Calculated properties

formula & symmetry & theory & result \\
\hline
orthorhombic Mn2CuSn2 & Pmma, orthorhombic & DFT-r2SCAN & Mn 3d electron count per atom (filled states) 5.8; occupied Mn 3d band center relative to the Fermi level -2.80 eV; Cu 3d electron count per atom (filled states) 9.8; occupied Cu 3d band center relative to the Fermi level -3.04 eV; Sn 5s electron count per atom (filled states) 1.5; occupied Sn 5s band center relative to the Fermi level -7.89 eV \\
PdRuO4 & Cmmm & DFT-r2SCAN & Pd 4d electron count per atom (filled states) 7.9; occupied Pd 4d band center relative to the Fermi level -4.44 eV; Ru 4d electron count per atom (filled states) 5.8; occupied Ru 4d band center relative to the Fermi level -3.65 eV; O 2p electron count per atom (filled states) 4.8; occupied O 2p band center relative to the Fermi level -4.43 eV \\